We ran HSE on S substituting for O (site 2 of 2) in LiLa2AuO2Te2 (P-4m2) (1 in 8) and found that its calculated largest energy gap near the Fermi level is 2.096 eV and its calculated E_LUMO − E_HOMO is 2.096 eV.
When a substitutional gallium impurity at the zinc site (site 3 of 3) in monoclinic magnesium cadmium zinc telluride (MgCd₂Zn₃Te₆) (Pm, monoclinic) (1 in 12) is calculated with DD-r2SCANH, the calculated largest energy gap near the Fermi level is 1.012 eV and the maximum local spin moment is 0.201 Bohr magnetons.